DFT results

When a rearranged form of bare C54-TiSi2(001), after adsorbing 11.5 N per nm² (1.57 nm² cell) is calculated with r2SCAN+rVV10 (remark: a rebuilt layer, which a real surface needn't reach; from a provisional projection), the pre-modification mean ICOHP of intact back-bonds to Si and Ti at surface Ti sites that receive 1 added N is -1.64 eV and the mean ICOHP of the retained back-bonds between surface Ti bound to 1 newly introduced N and its Si and Ti neighbours, following modification is -1.55 eV.